Formula, Space group, System, Method, Remark, Result
diamond (carbon), -, "substitutional beryllium, charge state +1, 3 unpaired electrons, free-carrier scattering neglected", r²SCAN + T-matrix and Boltzmann transport, this method missed its lab check on dopants that give free carriers; leaves out scattering by the defect's spin or reorientation, phononic thermal conductivity at 300 K with 1 × 10¹⁷ defects per cubic centimeter 2330 W m⁻¹ K⁻¹; phonon thermal conductivity at 300 K and a defect density of 1 × 10¹⁸ cm⁻³ 2250 W m⁻¹ K⁻¹; 300 K lattice thermal conductivity at a defect density of 1E19 cm-3 1760 W m⁻¹ K⁻¹; lattice heat conductivity for 1 × 10²⁰ defects per cubic centimetre at 300 K 872 W m⁻¹ K⁻¹; 300 K lattice thermal conductivity at a defect density of 1E21 cm-3 338 W m⁻¹ K⁻¹
c-boron monophosphide, -, "fluorine substituting for phosphorus, 1×10²⁰ defects per cm³ in the -1 charge state, 1 unpaired spin each, F displaced from the lattice site, without phonon-carrier scattering", PBEsol (partly with r²SCAN force constants) + T-matrix and Boltzmann transport, "the same calculation in r2SCAN missed its lab check on dopants that give free carriers; leaves out scattering by the defect's spin or reorientation; from a small supercell, whose images affect the defect strongly", κ_lat at 300 K with the defects modeled as pure mass disorder 424 W m⁻¹ K⁻¹; lattice thermal conductivity at 300 K with defect scattering from force-constant changes only 130 W m⁻¹ K⁻¹
4H-carborundum, P6₃mc, "copper substituting for silicon, 4H polytype, Si(h) site, q = -2, 1 unpaired electron, no phonon-carrier scattering, defect concentration 1×10²⁰ cm⁻³, directionally averaged", HSE06 (partly with r²SCAN force constants) + T-matrix and Boltzmann transport, "the same calculation in r2SCAN missed its lab check on dopants that give free carriers; the defect's scattering is probably a little low; leaves out scattering by the defect's spin or reorientation; rough, as its electronic state depends on the k-points", lattice thermal conductivity at 300 K with defect scattering from force-constant changes only 185 W m⁻¹ K⁻¹
rutile germanium oxide, -, "aluminum in an interstitial position, charge state +3, free-carrier scattering neglected, defect concentration 1 × 10²⁰ cm⁻³, directionally averaged", PBEsol (partly with r²SCAN force constants) + T-matrix and Boltzmann transport, the same calculation in r2SCAN missed its lab check on dopants that give free carriers; the defect's scattering is probably a little low, lattice thermal conductivity κL at 300 K with the defect modeled as a massless force-constant perturbation 27.6 W m⁻¹ K⁻¹
indium monophosphide, -, "nickel substituting for indium, charge state -1, 2 unpaired electrons, free-carrier scattering neglected", r²SCAN + T-matrix and Boltzmann transport, this method missed its lab check on dopants that give free carriers; the defect's scattering is probably a little low; leaves out scattering by the defect's spin or reorientation, phononic thermal conductivity at 300 K with 1 × 10¹⁷ defects per cubic centimeter 63.5 W m⁻¹ K⁻¹; phonon thermal conductivity at 300 K and a defect density of 1 × 10¹⁸ cm⁻³ 58.3 W m⁻¹ K⁻¹; 300 K lattice thermal conductivity at a defect density of 1E19 cm-3 39.7 W m⁻¹ K⁻¹; lattice heat conductivity for 1 × 10²⁰ defects per cubic centimetre at 300 K 17.5 W m⁻¹ K⁻¹
bixbyite indium sesquioxide, Ia-3, "lanthanum substituting for indium, C2 site of the In sublattice, net charge +2, 1x10^20 defects per cm^3, ignoring scattering by free electrons and holes", r²SCAN + T-matrix and Boltzmann transport, "this method missed its lab check on dopants that give free carriers; the defect's scattering is probably a little low; rough, as an atom is too loosely held to be harmonic", "lattice thermal conductivity (T = 300 K, boundary mean free path Λb = 20 nm) 2.97 W m⁻¹ K⁻¹; lattice thermal conductivity (T = 300 K, boundary mean free path Λb = 100 nm) 4.03 W m⁻¹ K⁻¹; lattice thermal conductivity (T = 300 K, boundary mean free path Λb = 1000 nm) 5.60 W m⁻¹ K⁻¹"
baddeleyite-type hafnium dioxide, -, "phosphorus substituting for oxygen, O_3c site, defect charge +1, P relaxed to an interstitial-like position next to the vacated site, without scattering by free carriers, averaged over x, y and z", PBEsol (partly with r²SCAN force constants) + T-matrix and Boltzmann transport, the same calculation in r2SCAN missed its lab check on dopants that give free carriers; the defect's scattering is probably a little low; the host's anharmonic force constants fit less well than usual, phononic thermal conductivity at 300 K with 1 × 10¹⁷ defects per cubic centimeter 13.1 W m⁻¹ K⁻¹; phonon thermal conductivity at 300 K and a defect density of 1 × 10¹⁸ cm⁻³ 13.1 W m⁻¹ K⁻¹; 300 K lattice thermal conductivity at a defect density of 1E19 cm-3 12.6 W m⁻¹ K⁻¹; lattice heat conductivity for 1 × 10²⁰ defects per cubic centimetre at 300 K 9.91 W m⁻¹ K⁻¹; 300 K lattice thermal conductivity at a defect density of 1E21 cm-3 4.91 W m⁻¹ K⁻¹
IGZO, R3m, "strontium substituting for indium, ordered host, defect charge -1, defect density 1E20/cm³, carrier scattering of phonons omitted, direction-averaged", r²SCAN + T-matrix and Boltzmann transport, "this method missed its lab check on dopants that give free carriers; the real, disordered material conducts heat much less well", κ_lat at 300 K with the defects modeled as pure mass disorder 23.7 W m⁻¹ K⁻¹
zinc-blende Ge₀.₅Si₀.₅, -, "magnesium substituting for silicon, chemically ordered model, uncharged defects at 1E20/cm³, 2 unpaired e⁻ per defect", PBEsol (partly with r²SCAN force constants) + T-matrix and Boltzmann transport, "the same calculation in r2SCAN missed its lab check; leaves out scattering by the defect's spin or reorientation; the change in the bonds probably reaches beyond the atoms calculated; rough, as its electronic state depends on the k-points; the real, disordered material conducts heat much less well", "lattice thermal conductivity (T = 300 K, boundary mean free path Λb = 20 nm) 6.60 W m⁻¹ K⁻¹; lattice thermal conductivity (T = 300 K, boundary mean free path Λb = 100 nm) 12.0 W m⁻¹ K⁻¹; lattice thermal conductivity (T = 300 K, boundary mean free path Λb = 1000 nm) 19.9 W m⁻¹ K⁻¹"
BN, F-43m, "interstitial Fe, charge -1, 1 unpaired electron, no free-carrier scattering, 1e20 defects/cm³", PBEsol (partly with r²SCAN force constants) + T-matrix and Boltzmann transport, "the same calculation in r2SCAN missed its lab check on dopants that give free carriers; the defect's scattering is probably a little low; leaves out scattering by the defect's spin or reorientation; may not be converged in the phonon mesh; from a small supercell, whose images affect the defect strongly; sensitive to a small gap between the defect's levels", "lattice thermal conductivity (T = 300 K, boundary mean free path Λb = 20 nm) 48.1 W m⁻¹ K⁻¹; lattice thermal conductivity (T = 300 K, boundary mean free path Λb = 100 nm) 94.4 W m⁻¹ K⁻¹; lattice thermal conductivity (T = 300 K, boundary mean free path Λb = 1000 nm) 135 W m⁻¹ K⁻¹"
beta-Si3N4, P63/m, "Bi on Si's site, charge -1, Bi relaxed off the site, like an interstitial beside a vacancy, no free-carrier scattering, 1e20 defects/cm³, averaged over directions", PBEsol (partly with r²SCAN force constants) + T-matrix and Boltzmann transport, the same calculation in r2SCAN missed its lab check on dopants that give free carriers; the defect's scattering is probably a little low; this method makes the pure crystal's conductivity far too high, "lattice thermal conductivity (T = 300 K, boundary mean free path Λb = 20 nm) 14.6 W m⁻¹ K⁻¹; lattice thermal conductivity (T = 300 K, boundary mean free path Λb = 100 nm) 24.0 W m⁻¹ K⁻¹; lattice thermal conductivity (T = 300 K, boundary mean free path Λb = 1000 nm) 32.4 W m⁻¹ K⁻¹"
aluminium nitride, -, "magnesium in an interstitial position, neutral defects, 1 × 10²⁰ cm⁻³, directionally averaged", r²SCAN + T-matrix and Boltzmann transport, this method missed its lab check, lattice thermal conductivity κL at 300 K with the defect modeled as a massless force-constant perturbation 131 W m⁻¹ K⁻¹
aluminium antimonide, -, "sulfur substituting for antimony, defect charge +1, concentration 1e20 cm⁻³, carrier-phonon scattering not included", PBEsol (partly with r²SCAN force constants) + T-matrix and Boltzmann transport, the same calculation in r2SCAN missed its lab check on dopants that give free carriers, κ_lat at 300 K with the defects modeled as pure mass disorder 28.0 W m⁻¹ K⁻¹
elemental silicon, -, "palladium in an interstitial position, neutral charge state", PBEsol (partly with r²SCAN force constants) + T-matrix and Boltzmann transport, "the same calculation in r2SCAN missed its lab check; rough, as an atom is too loosely held to be harmonic", phononic thermal conductivity at 300 K with 1 × 10¹⁷ defects per cubic centimeter 130 W m⁻¹ K⁻¹; phonon thermal conductivity at 300 K and a defect density of 1 × 10¹⁸ cm⁻³ 125 W m⁻¹ K⁻¹; 300 K lattice thermal conductivity at a defect density of 1E19 cm-3 103 W m⁻¹ K⁻¹; lattice heat conductivity for 1 × 10²⁰ defects per cubic centimetre at 300 K 51.0 W m⁻¹ K⁻¹; 300 K lattice thermal conductivity at a defect density of 1E21 cm-3 14.6 W m⁻¹ K⁻¹
corundum (aluminium oxide), -, "vanadium substituting for aluminum, neutral defect with 2 unpaired electrons, concentration 1 × 10²⁰ cm⁻³, directionally averaged", PBEsol (partly with r²SCAN force constants) + T-matrix and Boltzmann transport, the same calculation in r2SCAN missed its lab check; leaves out scattering by the defect's spin or reorientation; sensitive to a small gap between the defect's levels, "lattice thermal conductivity (T = 300 K, boundary mean free path Λb = 20 nm) 11.7 W m⁻¹ K⁻¹; lattice thermal conductivity (T = 300 K, boundary mean free path Λb = 100 nm) 19.1 W m⁻¹ K⁻¹; lattice thermal conductivity (T = 300 K, boundary mean free path Λb = 1000 nm) 28.0 W m⁻¹ K⁻¹"
indium mononitride, -, "carbon substituting for indium, charge state +1, off-center C, free-carrier scattering neglected, defect concentration 1×10²⁰ cm⁻³, directionally averaged", HSE06 (partly with r²SCAN force constants) + T-matrix and Boltzmann transport, "the same calculation in r2SCAN missed its lab check on dopants that give free carriers; from a small supercell, whose images affect the defect strongly; rough, as an atom is too loosely held to be harmonic", κ_lat at 300 K with the defects modeled as pure mass disorder 75.4 W m⁻¹ K⁻¹
beta-gallia, C2/m, "phosphorus in an interstitial position, charge state +5, free-carrier scattering neglected, defect concentration 1 × 10²⁰ cm⁻³, directionally averaged", PBEsol (partly with r²SCAN force constants) + T-matrix and Boltzmann transport, "the same calculation in r2SCAN missed its lab check on dopants that give free carriers; the defect's scattering is probably a little low; rough, as a distortion around the defect is nearly unstable", "lattice thermal conductivity (T = 300 K, boundary mean free path Λb = 20 nm) 3.75 W m⁻¹ K⁻¹; lattice thermal conductivity (T = 300 K, boundary mean free path Λb = 100 nm) 4.97 W m⁻¹ K⁻¹; lattice thermal conductivity (T = 300 K, boundary mean free path Λb = 1000 nm) 6.47 W m⁻¹ K⁻¹"
gallium monoarsenide, -, "iridium substituting for gallium, neutral, defect concentration 1 × 10²⁰ cm⁻³", PBEsol (partly with r²SCAN force constants) + T-matrix and Boltzmann transport, "the same calculation in r2SCAN missed its lab check; rough, as its electronic state depends on the k-points; the force constants are rough; sensitive to a small gap between the defect's levels", "lattice thermal conductivity (T = 300 K, boundary mean free path Λb = 20 nm) 4.41 W m⁻¹ K⁻¹; lattice thermal conductivity (T = 300 K, boundary mean free path Λb = 100 nm) 7.32 W m⁻¹ K⁻¹; lattice thermal conductivity (T = 300 K, boundary mean free path Λb = 1000 nm) 9.92 W m⁻¹ K⁻¹"
cubic boron monoarsenide, F-43m, "sodium substituting for boron, net charge -2, off-centre Na in the optimised geometry, akin to an interstitial with an adjacent vacancy, scattering by mobile carriers omitted", HSE06 (partly with r²SCAN force constants) + T-matrix and Boltzmann transport, "the same calculation in r2SCAN missed its lab check on dopants that give free carriers; rough, as it's largely extrapolated to long waves; from a small supercell, whose images affect the defect strongly; rough, as a distortion around the defect is nearly unstable", 300 K lattice thermal conductivity at a defect density of 1E21 cm-3 32.0 W m⁻¹ K⁻¹
zinc telluride, -, "boron substituting for zinc, defect charge +1, concentration 1e20 cm⁻³, carrier-phonon scattering not included", PBEsol (partly with r²SCAN force constants) + T-matrix and Boltzmann transport, the same calculation in r2SCAN missed its lab check on dopants that give free carriers, κ_lat at 300 K with the defects modeled as pure mass disorder 19.8 W m⁻¹ K⁻¹